Computed values

When YScO3 [Pnma] is calculated with HSE06 hybrid DFT, the calculated direct band gap is 6.33 eV and the calculated E_gap with SO coupling is 6.33 eV. As measured, YScO3 (phase not stated) has a band gap of 5.8 eV (film, co-sputtered on Ge). When Pd5InGe [P4/mmm] is calculated with r2SCAN meta-GGA, the resistivity × MFP, worst axis is 15.7 ×10⁻¹⁶ Ω m².